DFT results

Crystal & Symmetry & Case & Theory & Work function Φ [eV] \\
\hline
lithium germanide LiGe & No. 141 & (112) facet & r2SCAN meta-GGA & 3.5 \\
ordered In$_{2.5}$Ga$_{0.5}$Pb$_{2}$(101) surface & No. 83 & - & r2SCAN meta-GGA & 3.9 \\
tantalum molybdenum silicide TaMo$_{2}$Si$_{6}$ & No. 139 & (103) facet & r2SCAN meta-GGA & 5.0 \\
WBe$_{2}$ intermetallic & No. 227 & (110) facet & r2SCAN meta-GGA & 4.8 \\